Cs3MnCl5 (I4/mcm, tetragonal), (100) slab, slab: large | the study of adsorption in HSE06+D4 (starting from r²SCAN's structures) | adsorption energy of N2 by HSE06+D4: -0.09 eV
NaBiCl4 (P2/c, monoclinic), (100) slab, slab: large | the study of adsorption in HSE06+D4 (starting from r²SCAN's structures) | adsorption energy of N2 by HSE06+D4: -0.07 eV